MN12-SX gives C2H10N2OSe3W (P21/c) (on the lattice of C2H10N2OS3W) a calculated band gap Eg of 2.78 eV. HSE06+D3(BJ) gives SSe7TiV3 (Pm) a calculated band gap Eg of 0.00 eV. PBEsol gives AlGaSSe2 (Cm) (Cm order with 71% unlike pairs) a calculated band gap Eg of 1.61 eV. HSE06 gives Zr3TiC2Sn2 (P3m1) (+3.6% uniaxial strain along [11-20]) a calculated band gap Eg of 0.00 eV. HSE06 predicts that Ga2Al2AsSb3 (Fmm2) has a calculated band gap Eg of 0.96 eV. HSE06 gives Rb2HgSe2 (C2/m) (on the lattice of Cs2HgSe2) a calculated band gap Eg of 2.33 eV. GFN1-xTB (tight binding) predicts that germanium carbide (P63/mmc) (-2.4% uniaxial strain along [0001]) (remark: doubtful: it relaxed to a cell whose proportions differ from the given one's by over 8%) has a calculated band gap Eg of 1.70 eV. SCAN+rVV10 predicts that C10H10Au2Cl2N2O2 (P-1) has a calculated band gap Eg of 2.40 eV. PBEsol+DMFT predicts that Mn2N (Pnnm) (+2% biaxial strain in the (001) plane) has a calculated band gap Eg of 0.00 eV. r2SCAN-L predicts that H3LiO2 (C2/m) (+1.5% biaxial strain in the (001) plane, other dimensions held) has a calculated band gap Eg of 5.08 eV. DD-r2SCANH predicts that Ge2H6O2S (Cmcm) has a calculated band gap Eg of 5.88 eV. HSE06@PBE gives In2NbO8Ta (P2) (-1.2% biaxial strain in the (010) plane) a calculated band gap Eg of 5.34 eV. HSE06 gives ordered CdS0.5Se0.5 (R3m) a calculated band gap Eg of 0.63 eV. BEEF-vdW gives ordered Hf0.75Zr0.25Se2 (R-3m) a calculated band gap Eg of 0.40 eV. HSE06 predicts that Ag2CdGeS4 (I-42m) has a calculated band gap Eg of 1.71 eV. In the lab, Ag2CdGeS4 (orthorhombic, Pna2_1, Pna21) shows a band gap of 2.32 eV. mBJ gives Ge2Li4OS5 (Cm) a calculated band gap Eg of 1.67 eV.